We ran PET-OMAD-S (machine-learned potential) on Ge3Si7Sn4 (space group R3m) (under biaxial strain of +1% in the (10-10) plane) and found that its strain energy is 1.701 meV/atom and its average in-plane normal stress (+ tensile, − compressive) is 1.114 GPa.